Computed values

* Ba3LaCu8P15 [C2/c], temperature: 300: r²SCAN four-phonon contribution to the total scattering rate of heat-carrying phonons at 300 K (BTE, r2SCAN) 4 %, phonon mean free path at 50% cumulative lattice thermal conductivity at 300 K (BTE, r2SCAN) 108.5 nm
* orthorhombic SrTeS₃ [P2₁2₁2₁, #19], temperature: 300: r²SCAN four-phonon contribution to the total scattering rate of heat-carrying phonons at 300 K (BTE, r2SCAN) 12 %, phonon mean free path at 50% cumulative lattice thermal conductivity at 300 K (BTE, r2SCAN) 7.2 nm